DFT results

According to PBEsol, Mg4CdHgO6 [P2/m, #10] has a calculated band-gap energy of 1.24 eV.
At the PBEsol level, ordered Pt2Ge0.5Si0.5 [P-6m2, #187] (P = 6 GPa) shows a unit-cell parameter a of 4.132 Å, a lattice parameter c of 5.886 Å, a calculated density of 16.81 g/cm³ and an average distance from each atom to its closest neighbor of 2.520 Å.
At the PBE level, ordered YSc1.5In0.5N3 [C2/m, #12] shows a hole effective mass (harmonic mean over directions) of 0.498 m0, a GH of 114.9 GPa and a VRH Young's modulus of 282.5 GPa.
At the SCAN level, CoZnO2 [P3m1, #156] (P3m1 ordering, 50% unlike pairs) shows a max. atomic spin moment ms of 2.627 Bohr magnetons.
At the PBE level, VMn3O8 [Pmmm] (+1% biaxial strain in the (010) plane) shows a longest O–X distance (X = first-shell neighbor) of 1.958 Å and an ε⊥ (normal to the (010) plane) of -0.343 %.
According to HSE06@PBE, Cd3In2GeO8 [Cm] has a calculated smallest direct gap of 1.946 eV.
At the PET-OMat-S (machine-learned potential) level, ordered InP0.8Sb0.2 [R3m, #160] (ε_biax = -2% in the (0001) plane) shows an E(ε) − E(0) of 7.684 meV per atom and a mean biaxial stress (tension positive) of -2.227 GPa.
According to optB86b-vdW, PtTe2 [P-3m1, #164] (remark: without LO-TO splitting) has a highest-frequency Γ mode without LO–TO splitting of 165 cm^-1.
At the PBEsol level, LaYO3 [P3m1, #156] (+0.75% strain applied along the [0001] axis) shows a cell volume per atom of 14.7 Å³/atom.
At the PET-OMat-S (machine-learned potential) level, CuCo7 [P4/mmm] shows a min. optical phonon freq. at Γ (imag. as negative) of 147.4 cm^-1.
At the PBE level, ordered Ta0.5Nb0.5As0.375P0.625 [Pm, #6] (-0.8% strain applied along the [100] axis) shows a unit-cell parameter a of 6.732 Å, a cell parameter along the b axis of 3.396 Å, a lattice parameter c of 11.57 Å, a calculated density of 9.261 g/cm³, an average distance from each atom to its closest neighbor of 2.548 Å and a d_min(Ta–first shell) of 2.512 Å.
At the PBEsol level, ZrV2H4 [I41/a] shows a near-Fermi-level density of states (DOS, window half-width ≈ 0.4 eV) of 0.509 states/eV per atom.